First-principles data

When an In atom (neighbours O at 2.11, 2.14, 2.17, 2.20 and 2.26 Å; nearest metal In at 3.22 Å; 4.85 Å from the defect) at an O vacancy (charge +1; the missing O was bonded to 2 In, 1 Ga and 1 Zn; nearest metals Ga at 1.7 Å, In at 2.4 Å, Zn at 2.6 Å, In at 2.8 Å and Zn at 3.2 Å) in am-InGaZnO$_{4}$ is calculated with HSE06 on r2SCAN geometries (remark: not checked against measurements; a learned potential made the glass; this method's Ga and In couplings were 30 to 70% too small in two measured radicals; the isotropic part lacks core polarization; this form is never the stable one in HSE06), the isotropic ¹¹⁵In hyperfine coupling is 98.0 MHz, the principal ¹¹⁵In hyperfine value (smallest in size) is 96.0 MHz, the principal ¹¹⁵In hyperfine value (middle in size) is 96.0 MHz and the principal ¹¹⁵In hyperfine value (largest in size) is 102 MHz.